First-principles data

SiAs4Se8 (space group #216), hole transport by HSE06 with spin–orbit coupling => S (900 K, doping 1e+18 cm⁻³) 516 μV K⁻¹, S (900 K, doping 1e+19 cm⁻³) 512 μV K⁻¹, S (900 K, doping 1e+20 cm⁻³) 318 μV K⁻¹, S (900 K, doping 1e+21 cm⁻³) 130 μV K⁻¹
BaGa4O7 (space group #31), n-type carriers by HSE06 with spin–orbit coupling => S (900 K, doping 1e+18 cm⁻³) -506 μV K⁻¹, S (900 K, doping 1e+19 cm⁻³) -310 μV K⁻¹, S (900 K, doping 1e+20 cm⁻³) -134 μV K⁻¹
HgC4N3H5Cl2 (space group #11), n-type carriers by r2SCAN with spin–orbit coupling => S (900 K, doping 1e+18 cm⁻³) -670 μV K⁻¹, S (900 K, doping 1e+19 cm⁻³) -472 μV K⁻¹, S (900 K, doping 1e+20 cm⁻³) -278 μV K⁻¹, S (900 K, doping 1e+21 cm⁻³) -113 μV K⁻¹
BiSbTe (space group #62), n-type carriers by r2SCAN with spin–orbit coupling (remark: The undoped crystal's own electrons and holes change the coefficient by 10 μV/K or more up to 10²⁰ per cm³ at 300 K, up to 10²⁰ at 600 K and up to 10²⁰ at 900 K, and the second set's often at heavier doping and lower temperature too. Those values hang on the overlap, and on giving electrons and holes the same relaxation time. r2SCAN can close a real gap. HSE06 gives these bands no gap) => S (900 K, doping 1e+18 cm⁻³) -41 μV K⁻¹, S (900 K, doping 1e+19 cm⁻³) -43 μV K⁻¹, S (900 K, doping 1e+20 cm⁻³) -65 μV K⁻¹, S (900 K, doping 1e+21 cm⁻³) -92 μV K⁻¹
SrCa5Se6 (space group C2/m), holes by r2SCAN with spin–orbit coupling => S (900 K, doping 1e+18 cm⁻³) 643 μV K⁻¹, S (900 K, doping 1e+19 cm⁻³) 445 μV K⁻¹, S (900 K, doping 1e+20 cm⁻³) 254 μV K⁻¹, S (900 K, doping 1e+21 cm⁻³) 105 μV K⁻¹
MgBeS2 (space group #8), hole transport by r2SCAN with spin–orbit coupling => S (900 K, doping 1e+18 cm⁻³) 748 μV K⁻¹, S (900 K, doping 1e+19 cm⁻³) 550 μV K⁻¹, S (900 K, doping 1e+20 cm⁻³) 354 μV K⁻¹, S (900 K, doping 1e+21 cm⁻³) 179 μV K⁻¹
ScWN3 (space group #161), hole transport by r2SCAN with spin–orbit coupling => S (900 K, doping 1e+18 cm⁻³) 875 μV K⁻¹, S (900 K, doping 1e+19 cm⁻³) 680 μV K⁻¹, S (900 K, doping 1e+20 cm⁻³) 481 μV K⁻¹, S (900 K, doping 1e+21 cm⁻³) 282 μV K⁻¹
Sr4Hf3O10 (space group I4/mmm), holes by r2SCAN with spin–orbit coupling => S (900 K, doping 1e+18 cm⁻³) 840 μV K⁻¹, S (900 K, doping 1e+19 cm⁻³) 642 μV K⁻¹, S (900 K, doping 1e+20 cm⁻³) 444 μV K⁻¹, S (900 K, doping 1e+21 cm⁻³) 251 μV K⁻¹
Cu2ZnSiTe3S (space group #8), n-type carriers by HSE06 with spin–orbit coupling => S (900 K, doping 1e+18 cm⁻³) -504 μV K⁻¹, S (900 K, doping 1e+19 cm⁻³) -314 μV K⁻¹, S (900 K, doping 1e+20 cm⁻³) -158 μV K⁻¹
ScPSe2S2 (space group P-1), electrons by r2SCAN with spin–orbit coupling => S (900 K, doping 1e+18 cm⁻³) -668 μV K⁻¹, S (900 K, doping 1e+19 cm⁻³) -470 μV K⁻¹, S (900 K, doping 1e+20 cm⁻³) -273 μV K⁻¹, S (900 K, doping 1e+21 cm⁻³) -91 μV K⁻¹
Ba3SrGe2O8 (space group #164), hole transport by HSE06 with spin–orbit coupling (remark: The holes are so heavy that they may hop rather than move in bands, which the calculation assumes) => S (900 K, doping 1e+18 cm⁻³) 897 μV K⁻¹, S (900 K, doping 1e+19 cm⁻³) 699 μV K⁻¹, S (900 K, doping 1e+20 cm⁻³) 501 μV K⁻¹, S (900 K, doping 1e+21 cm⁻³) 306 μV K⁻¹
LiSrN (space group #131), n-type carriers by r2SCAN with spin–orbit coupling (remark: The undoped crystal's own electrons and holes change the coefficient by 10 μV/K or more up to 10¹⁸ per cm³ at 900 K, and the second set's often at heavier doping and lower temperature too. Those values hang on the gap, and on giving electrons and holes the same relaxation time. r2SCAN usually makes a gap too narrow. HSE06 gives these bands a gap of 1.14 eV) => S (900 K, doping 1e+18 cm⁻³) -323 μV K⁻¹, S (900 K, doping 1e+19 cm⁻³) -276 μV K⁻¹, S (900 K, doping 1e+20 cm⁻³) -115 μV K⁻¹